crystal	symmetry	functional	calculated electronic band gap [eV]
C4H10N4S2	P21/c	r²SCAN+D3(BJ)-ATM	3.67
Na2MgBr2Cl2	I4/mmm	DFT-LDA	3.76
Al8N7As	Fmm2	GW (G0W0 from r²SCAN)	2.14
VPt2S6	P-3m1	rev-vdW-DF2	0.00